* on Ru(101̄5), the step SiH₂OC(CH₃)(CHC(CH₃)(O))(a) → acac(a) + SiH₂(a), acac: acetylacetonate: rev-vdW-DF2 (remark: this method missed its lab check; only an estimate, as no saddle converged) activation energy from the adsorbed reactant 0.35 eV
* diamond cubic silicon (Fd3̄m, no. 227), platinum-sodium pair (Pt_Si–Naᵢ), net spin 1 μB at charge 0 and 0 μB at charge -1: DD-r2SCAN (remark: the spin is unsure) configuration coordinate displacement ΔQ for the 0/-1 transition 1.77 amu^½ Å, peak atomic displacement for the 0/-1 charge-state pair 0.10 angstrom
* non-crystalline Ta₂O₅ with 4.7 surface OH groups per square nanometer, reaction O-H* + Ru(EtCp)2 → O-Ru(EtCp)* + EtCpH (Ru(EtCp)2 = bis(ethylcyclopentadienyl)ruthenium), 1.27 nm² cell, gas at 10 Pa: transition-state theory on optB88-vdW//r2SCAN+rVV10 (remark: r2SCAN+rVV10 missed its lab check on sticking probabilities; one patch of a glass that a learned potential made; the slab has a lower form) log10 of the net rate per site in s⁻¹ at 150 °C, ignoring competing reactions -6.2, log10 of the net rate per site in s⁻¹ at 250 °C, ignoring competing reactions -2.1, log10 of the net rate per site in s⁻¹ at 350 °C, ignoring competing reactions -1.6, log10 of the net rate per site in s⁻¹ at 450 °C, ignoring competing reactions -1.6
* Mo (110), bare, reaction Mo(CO)6 → Mo(CO)5* + CO* at a full inhibitor layer of butylphosphonic acid (bound by BuPO3H2 → PC4H10O3* + ½ H2; 5.9 per nm²), 1.54 nm² cell: rev-vdW-DF2//r2SCAN+rVV10 (remark: not checked against measurements; a surface atom is drawn up, over an unknown barrier; from a constrained structure, not a true saddle; the inhibitors move aside, over an unknown barrier) E_TS − E(separated reactants) 7.46 eV, transition-state energy difference between the inhibited and uninhibited surfaces (inhibited − uninhibited, each at its best site) 12.08 eV
* electron-impact ion-pair formation from gas-phase SiClBr₂I giving SiClBr₂⁺ and I⁻: ωB97M-V//ωB97X-D3(BJ) (remark: not checked against measurements) reaction threshold energy from thermochemistry at 0 K 7.66 eV
* GaN(0001), with three Cl for every four top Ga atoms, etch step *GaCl2 + HF(g) → *GaCl2-F + H (on 1 N) (HF splitting its H-F bond), 1.05 nm² cell: ωB97M-V//r2SCAN+rVV10 (remark: not checked against measurements; a barrierless path may exist; a higher saddle may lie on the way; other bonds change too; the polar slab has an unscreened field; the product isn't quite the equation's; the saddle covers only a later part of the step; the saddle covers only part of the step) reverse activation energy 0.66 eV
* gaseous GeMe2(NH2), name: amidodimethylgermanium: ωB97M-V without VV10//ωB97X-D3(BJ) (remark: not checked against measurements) static electronic polarizability (α_xx + α_yy + α_zz)/3 10.9 Å3
* solid Ga(C11H22N3Si2)(Me)2 (C11H22N3Si2 has SMILES C[Si](C)(C)[N-]c1cccc(N[Si](C)(C)C)n1), molecular crystal, space group P21/c, 4 formula units per primitive cell, hypothetical packing copied from the Al analogue: rev-vdW-DF2 (remark: this method missed its lab check on differences between like compounds; this functional's sublimation energies depend on the pseudopotentials) magnitude of the static lattice energy (vibrations neglected) 117.4 kJ mol⁻¹, enthalpy of sublimation at 298 K, estimated as the static sublimation energy minus 2RT 112.5 kJ mol⁻¹, intermolecular cohesive energy (molecules fixed in their crystal conformation) 122.3 kJ mol⁻¹, single-molecule energy change on optimisation in vacuo from the solid-state geometry -4.9 kJ mol⁻¹
* the reaction SiHCl3* → SiHCl2* + Cl* on Mo/Si-terminated tetragonal MoSi2(110): RPBE//rev-vdW-DF2 activation energy from the adsorbed reactant 0.20 eV, E_TS − E(gas-phase reactant) -0.48 eV
* low-density amorphous InGaZnO₄ (5.24 g/cm³), O atom (bonded to 1 In and 2 Ga at 1.85 to 2.11 Å), defect-free, quenched sample 8: LAK on r2SCAN geometries (remark: such values missed their lab check; a learned potential made the glass) electric quadrupole coupling constant C_Q of the O-17 nucleus 5.33 MHz
* lone antimony atom on a free-standing one-layer 1T-HfS₂ membrane with two S vacancies, one in each face and as near each other as possible: HSE06+rVV10 on r2SCAN+rVV10 geometries (remark: the same calculation in r2SCAN+rVV10 missed its lab check; may not be converged) adsorption energy at the most stable site, relative to the isolated atom (positive = bound) 4.71 eV, relative energy of the permeation transition state (reference: isolated atom) -2.23 eV, energy of the lowest-energy site referenced to the adatom on the pristine sheet -4.12 eV, transition-state energy for passing through the sheet, relative to an adatom on the pristine sheet -1.64 eV
* zinc-blende InP (F-43m), As on In's site, charge 0: r2SCAN (remark: such values missed their lab check, which had only other elements; one k-point can split like atoms by about 0.3 eV) average initial-state P 2p core-level shift (CLS, binding-energy scale) from pristine bulk for 3 atoms in the shell 2.5 Å from the defect center, lower in value of the shell's 2 environments 0.17 eV, initial-state chemical shift of the phosphorus 2p binding energy, referenced to the perfect lattice, for the atom with the higher value of 2 distinct kinds lying 2.5 Å from the centre of the defect 0.28 eV, initial-state In 3d core-level binding energy shift relative to the pristine crystal for an atom 4.1 Å from the defect center 0.04 eV, average initial-state In 3d core-level shift (CLS, binding-energy scale) from pristine bulk for 7 atoms in the shell 4.2 Å from the defect center, lower in value of the shell's 2 environments 0.01 eV, initial-state ΔE_B(In 3d) w.r.t. perfect crystal (avg. of 3 atoms at r = 4.2 Å from defect center, higher-valued of 2 site types at this r) 0.06 eV
* elementary step Mo(OH)Cl₄* → MoOCl₄* + H* on β-Mo₂N(001) (Mo/N termination): harmonic transition-state theory on r2SCAN+rVV10//rev-vdW-DF2 (remark: the same calculation in rev-vdW-DF2 missed its lab check on barriers) log10 k_b (s⁻¹ per site, unit coverages) at 300 °C -1.5
* reaction Cu(hfac)(vtms)* → Cu(vtms)* + hfac* on Al-terminated θ-CuAl2(001), hfac: hexafluoroacetylacetonate, vtms: vinyltrimethylsilane, SiC5H12: r2SCAN+rVV10//rev-vdW-DF2 (remark: the same calculation in rev-vdW-DF2 missed its lab check; the barrier may be too low, as DFT didn't follow the whole path; it probably has a faster way to split) activation energy from the adsorbed reactant 0.23 eV, E_TS − E(gas-phase reactant) -3.32 eV
* monoclinic (P21/c) ZrO2 with Sn on 3.12% of the cation sites and uncompensated vacancies on 3.12% of the O sites, stress-free, one quasi-random Zr31SnO62 cell: HSE06 on r2SCAN+rVV10 geometries (remark: not checked against measurements) calculated E_g (counting any defect levels) 2.38 eV
* hydroxylated α-Al₂O₃ substrate, (0001) face, bridging OH site density 15.3 nm⁻², reaction O-H* + GaMe3 → O-GaMe2* + CH4 (first ligand exchange), 1.37 nm² cell: RPBE//r2SCAN+rVV10 (remark: r2SCAN+rVV10 missed its lab check on barriers) activation barrier from the adsorbed state 1.21 eV, saddle-point energy relative to the separated reactants 1.32 eV, energy barrier of the reverse surface reaction, from adsorbed products 1.54 eV, effective energy barrier including the desorption step (largest climb from any state to any later state) 1.32 eV
* tungsten (Im3̄m, no. 229), in compression along [111], other stresses relaxed: r2SCAN (remark: past the first instability in r2SCAN) elastic strain energy per atom under a compressive strain of 18% 1275.5 meV/atom, elastic strain energy per atom under a compressive strain of 20% 1693.8 meV/atom, elastic strain energy per atom under a compressive strain of 22% 2207.4 meV/atom, elastic strain energy per atom under a compressive strain of 24% 2844.6 meV/atom, elastic strain energy per atom under a compressive strain of 26% 3637.6 meV/atom, elastic strain energy per atom under a compressive strain of 28% 4617.6 meV/atom
* polar orthorhombic (Pca21) ZrO₂ with La on 6.25% of the cation sites and Nb on 6.25% of the cation sites, stress-free, one quasi-random Zr28La2Nb2O64 cell: PBEsol mean static relative permittivity at constant strain 29.1, clamped static relative permittivity along a (long axis) 24.4, ε_22^S (static) 32.0, static relative permittivity ε_r along the polar c-axis at constant strain 30.9
* gas-phase dissociative electron attachment e⁻ + Me2SO → CH3S(O)CH2 + H⁻, parent molecule: dimethyl sulfoxide: CCSD(T)//ωB97X-D3(BJ) (remark: not checked against measurements) reaction threshold energy from thermochemistry at 0 K 3.60 eV
* beryllia (P6₃mc, no. 186), deformation-type intrinsic stacking fault (I2) on (0001), under 2% compressive biaxial strain in the plane, repeated every 48 Å: HSE06 on r2SCAN geometries (remark: not checked against measurements) calculated BGN 0.408 eV, valence band maximum relative to that of the perfect crystal 0.046 eV, E_CBM − E_CBM(perfect crystal) -0.362 eV, calculated band gap of the perfect crystal 9.871 eV
* gaseous Cu(NH2), name: amidocopper: binary-encounter-Bethe (BEB) theory on Hartree-Fock orbitals with an ωB97M-V threshold (remark: not checked against measurements; Hartree-Fock's electronic state may differ from DFT's) electron-impact total ionization cross section (TICS) at 70 eV 5.94 Å², electron-impact total ionization cross section (TICS) at 100 eV 6.11 Å², electron-impact total ionization cross section (TICS) at 200 eV 5.52 Å², electron-impact total ionization cross section (TICS) at 500 eV 3.76 Å², electron-impact total ionization cross section (TICS) at 1000 eV 2.46 Å²
* hydroxylated anatase TiO2(001), with 4.7 terminal OH per nm², after adsorbing 6.2 HF per nm², removal of one surface atom as H2O(g), 1.28 nm² cell: rev-vdW-DF2//r2SCAN+rVV10 (remark: not checked against measurements; a rebuilt layer, which a real surface needn't reach; an upper bound) energy cost of removal at the easiest site found, with any ligands abstracted from the surface 0.85 eV
* 3C-silicon carbide (F4̄3m, no. 216), niobium substituting for silicon, charge +1, no free-carrier scattering: r2SCAN + T-matrix and Boltzmann transport (remark: this method missed its lab check on dopants that give free carriers; the defect's scattering is probably a little low; may not be converged in the phonon mesh) defect concentration n_d that lowers κ_L by 10% at room temperature 2.3e+18 cm^-3, defect concentration n_d that lowers κ_L by 50% at room temperature 5.8e+19 cm^-3
* polar dissociation of an isolated Ru(O)H₂ molecule by electron impact to isomerized RuH₂⁺ and O⁻: CCSD(T)//ωB97X-D3(BJ) (remark: not checked against measurements; some of this molecule's thresholds have a large triples correction) reaction threshold energy from thermochemistry at 0 K 11.17 eV
* gaseous Ir(C5Me5)(CO), name: carbonyl(pentamethylcyclopentadienyl)iridium: ωB97M-V//ωB97X-D3(BJ) (remark: the singlet is spin-contaminated, so the true gap may differ much; a ground state's spin is unsure) electronic energy of the singlet state with respect to the triplet state 0.10 eV
* isolated Pd⁰–Bi⁰ atom pair, lowest electronic state found, head-on collision, by centre-of-mass energy: scalar-relativistic r2SCAN (remark: not checked against measurements; lacks spin-orbit coupling, which matters here) distance of closest approach at 1 eV 2.015 angstrom, distance of closest approach at 3 eV 1.921 angstrom, distance of closest approach at 10 eV 1.750 angstrom, distance of closest approach at 30 eV 1.538 angstrom, distance of closest approach at 100 eV 1.273 angstrom
* InGaZnO₄:Al (R3m) at a doping concentration of 7.7×10²⁰ cm⁻³ (6.25% of In replaced), crystal with Ga and Zn in separate layers, periodic array of neutral dopants, at the undoped r2SCAN lattice, site symmetry 3m: r2SCAN (remark: not checked against measurements) mean Al nearest-neighbour bond length 1.988 angstrom, minimum nearest-neighbor bond length d_min of Al 1.977 angstrom, maximum nearest-neighbour distance of Al 1.998 angstrom, deviation of the aluminum position from the ideal site 0.01 angstrom, mean nearest-neighbour distance at the substitution site in the pristine host 2.188 angstrom
* gaseous GaMe2I, name: iododimethylgallium: ωB97M-V//ωB97X-D3(BJ) ionisation energy (vertical) 9.09 eV
* non-crystalline SiO₂ with 4.1 surface OH groups per square nanometer, reaction O-H* + HfCl4 → O-HfCl3* + HCl at a full inhibitor layer of butanoic acid (bound by nPrCOOH + OH* → C4H7O2* + H2O; 3.4 per nm²), less one molecule per cell,, 1.45 nm² cell, gas at 10 Pa: transition-state theory on HSE06-D3(BJ)//r2SCAN+rVV10 (remark: not checked against measurements; an unconfirmed saddle; one patch of a glass that a learned potential made; the separated products may be too high; the slab has a lower form; with estimated vibrations) log10 of the net rate per site in s⁻¹ at 150 °C, ignoring competing reactions 3.5, log10 of the net rate per site in s⁻¹ at 250 °C, ignoring competing reactions 4.1, log10 of the net rate per site in s⁻¹ at 350 °C, ignoring competing reactions 4.1
* B impurity at the Σ7 (321)[1̄11] symmetric tilt grain boundary of face-centered cubic Ir, one solute atom per 0.83 nm²: PBEsol (remark: the same calculation in r2SCAN missed its lab check) lowest segregation energy, referenced to an interstitial site in bulk Ir (negative values favour segregation) -1.86 eV
* gas-phase dissociative ionization e⁻ + AlMe2(iBu) → AlMe(iBu) + CH3⁺ + 2 e⁻: CCSD(T)//ωB97X-D3(BJ) (remark: not checked against measurements) reaction threshold energy from thermochemistry at 0 K 13.35 eV
* Mg-doped wurtzite ZnO with Mg on 50% of cation sites, (0001) film at -1% biaxial strain, one quasi-random Zn24Mg24O48 cell, lowest unconstrained path found for polarization reversal in 48 formula units: r2SCAN+rVV10 (remark: not checked against measurements) energy barrier for polarization reversal 62.0 meV per formula unit